When a neutral P atom on Ge's site in Cl-covered Ge(110) (1.36 nm² cell) is calculated with rev-vdW-DF2//r2SCAN+rVV10 (remark: r2SCAN+rVV10 missed its lab check; includes the strain of a crowded layer), the segregation energy from the sixth atomic layer to the top atomic layer (negative if favourable) is -0.37 eV, the segregation energy from the sixth atomic layer to the second atomic layer (negative if favourable) is -0.48 eV, the segregation energy from the sixth atomic layer to the third atomic layer (negative if favourable) is -0.34 eV, the segregation energy from the sixth atomic layer to the fourth atomic layer (negative if favourable) is -0.04 eV and the segregation energy from the sixth atomic layer to the top atomic layer, with that site's Cl gone to the gas as ½ Cl2 (negative if favourable) is -0.15 eV. We ran LAK ΔSCF on r2SCAN geometries on an O atom (neighbours Zn at 1.95 Å (which has 4 O), Zn at 1.95 Å (4 O), Ga at 2.08 Å (4 O), Zn at 2.11 Å (5 O); 3.87 Å from the defect) at an O vacancy holding one H (charge -1; as H on metal; the missing O was bonded to 1 Ga and 3 Zn; nearest metals Zn at 1.4 Å, Zn at 1.9 Å, Zn at 2.0 Å, Ga at 2.3 Å and Zn at 3.3 Å) in non-crystalline Ga-Zn oxide of metal composition Ga:Zn = 1:5 (remark: not checked against measurements; a learned potential made the glass; it may ionize in a larger cell; metals trap two of the electrons, and in HSE06 such forms are almost never as stable as charge +1; without the cell's charged background, about 0.2 eV higher per unit of positive charge) and found that its core-level O 1s binding-energy shift (relative to its element's mean in the defect-free film) is -1.20 eV. When gaseous InI3 (name: indium triiodide) is calculated with r2SCAN-D4//ωB97X-D3(BJ) (remark: not checked against measurements; probably a little low, as the bonds to iodine come out too short), the vertical electron affinity is 1.29 eV and the anion vertical detachment energy is 3.10 eV. We ran r2SCAN+rVV10 on SO2 adsorbed on α-cristobalite SiO2(101) with 2.4 OSiMe3 and 2.4 OH per nm² (coverage 0.61 per nm², intact) (remark: distant slab atoms move, so it may depend on the cell's size; one of several forms of this termination; at best metastable, as a reacted form is lower in r2SCAN+rVV10) and found that its net Bader charge on the adsorbate is -0.04 e and its vacuum level shift on adsorption is 0.10 eV. When the hop of a host Si atom into an adjacent Si vacancy in NiSi (nickel monosilicide) in Pnma (jump distance 2.64 Å, fractional displacement (-0.36, -0.5, -0.17)) is calculated with r2SCAN + a wind-force scattering model (remark: this method missed its lab check; its sign is often wrong in transition metals), the electron-wind coefficient K, the wind's effective charge times the resistivity (negative if pushed along the electron flow) (current along the jump) is -74 μΩ cm, the electron-wind coefficient K, the wind's effective charge times the resistivity (negative if pushed along the electron flow) (current along a) is -56 μΩ cm and the electron-wind coefficient K, the wind's effective charge times the resistivity (negative if pushed along the electron flow) (current along b) is -120 μΩ cm. When Si2H6 on an initially clean (110) surface of RuAl (coverage 1.00 per nm², reacted: split into 2 × SiH (on Ru) and 4 × H (on Ru), 4 Si-H and 1 Si-Si bonds opened) is calculated with r2SCAN+rVV10, the nonlocal dispersion term of the adsorption energy is -0.48 eV. When Vac_Zn-mediated Ca_Zn diffusion in B4 zinc oxide (path: the lowest for long-range travel within one plane, charge -2) is calculated with PBEsol (remark: a rival form or path lies close; not checked against measurements), the lowest principal value of the saddle's elastic dipole less the ground state's orientation average (positive if it expands the crystal) is -3.4 eV, the middle principal value of the saddle's elastic dipole less the ground state's orientation average (positive if it expands the crystal) is -1.7 eV and the highest principal value of the saddle's elastic dipole less the ground state's orientation average (positive if it expands the crystal) is 8.0 eV. We ran ωB97X-D3(BJ) on gaseous InFBr (name: bromofluoroindium) and found that its In-F distance is 1.959 Å, its In-Br distance is 2.472 Å and its Br-In-F angle is 118 degrees. When the gas-phase reaction Ga(SiH3)3 → Ga(SiH3)2 + SiH3 is calculated with a collision-limit estimate on ωB97M(2)//PBE0-D3(BJ) (remark: not checked against measurements), the log10 of an upper bound on the high-pressure rate constant in s⁻¹ (200 °C) is -13.1, the log10 of an upper bound on the high-pressure rate constant in s⁻¹ (300 °C) is -7.7 and the log10 of an upper bound on the high-pressure rate constant in s⁻¹ (400 °C) is -3.9. We ran r2SCAN+rVV10 on an N atom (bonded to 2 H and C, and to Ge of the surface) of intact adsorbed aniline on adsorbate-free Ge(100) with buckled Ge-Ge dimers in a p(2×2) arrangement (adsorption density 0.78 nm⁻²) and found that its bond length N-H is 1.02 Å, its bond length N-C is 1.44 Å, its bond length N-Ge (to the surface) is 2.16 Å and its height above the adsorbate-free surface's top heavy atom is 1.4 Å. When a vacant oxygen site next to substitutional yttrium on the hafnium site in monoclinic hafnium oxide (charge 0, spin 1/2, on the O site with 3 Hf at a mean 2.08 Å, about C1 symmetry, nucleus: O with 3 Hf at 2.05 to 2.11 Å, 2.11 Å from the atom with the most spin) is calculated with HSE06, the isotropic ¹⁷O hyperfine coupling a is -5.48 MHz, the axial ¹⁷O hyperfine coupling b (A∥ = a + 2b) is -3.23 MHz, the net spin on the atom (in its Voronoi cell) is 0.050 electrons, the net s spin on the atom (in its PAW sphere) is 0.001 electrons and the net p spin on the atom (in its PAW sphere) is 0.008 electrons. When the reaction NH2* + HexSH → C6H13S* + NH3 (HexSH = hexanethiol) on amorphous Si3N4 with surface densities of 4.3 NH2 and 4.3 NH per nm² (1.16 nm² slab cell, gas phase at 10 Pa) is calculated with transition-state theory on ωB97M-V//r2SCAN+rVV10 (remark: r2SCAN+rVV10 missed its lab check on sticking probabilities; a higher saddle may lie on the way; its edge-sharing tetrahedra may be unusually reactive; one patch of a glass that a learned potential made; the slab has a lower form), the Arrhenius activation energy of the reaction from the adsorbed state (250 °C) is 1.07 eV, the log10 of the rate constant of the reaction from the adsorbed state in s⁻¹ (250 °C) is 1.2, the log10 of the reverse rate constant in s⁻¹ (250 °C) is 10.8 and the log10 of the reaction probability per collision (250 °C) is -8.9. We ran ωB97X-D3(BJ) on gaseous GaMePh⁻ (singlet, anion of: methyl(phenyl)gallium) and found that its zero-point energy is 3.376 eV. We ran r2SCAN ΔSCF on r2SCAN+rVV10 geometries on a C atom (bonded to 3 H and O) of intact adsorbed MeOH on a-Al2O3 (7.2 F/nm²) (adsorption density 0.90 nm⁻²) (remark: not checked against measurements; one small patch, and a learned potential made the glass; the surface is metastable, as it has a lower form) and found that its core-level C 1s binding-energy shift (relative to C bonded to 3 H and O in gaseous MeOH) is 1.16 eV, its initial-state part of the C 1s shift (relative to C bonded to 3 H and O in gaseous MeOH) is 2.07 eV and its final-state (screening) part of the C 1s shift (relative to C bonded to 3 H and O in gaseous MeOH) is -0.91 eV. We ran a collision-limit estimate on PBE0-D3(BJ) with Lindemann falloff on the gas-phase reaction Rh(CH2CHCHCH2)Cp → Rh(CH2CHCHCH)Cp + H (remark: not checked against measurements) and found that its log10 of an upper bound on the rate constant in s⁻¹ (300 °C, in 100 Pa of N2) is -18.4. When an O atom (bonded to 1 In, 1 Ga and 1 Zn; 2.79 Å from the defect) at an O vacancy holding two H (charge +2; as one H on metal and a hydroxyl; the missing O was bonded to 2 In and 2 Zn; nearest metals Zn at 1.7 Å, Zn at 1.9 Å, In at 2.9 Å, In at 3.4 Å and Ga at 3.5 Å) in a-InGaZnO4 model prepared by cooling at 270 K/ps is calculated with r2SCAN (remark: not checked against measurements; a learned potential made the glass; includes a lasting rearrangement of the glass; without the cell's charged background, about 0.2 eV higher per unit of positive charge; with the core hole its sign may differ), the initial-state O 1s binding-energy shift (relative to its element's mean in the defect-free film) is -0.29 eV and the initial-state O 1s binding-energy shift (relative to the same atom without the defect) is -0.12 eV.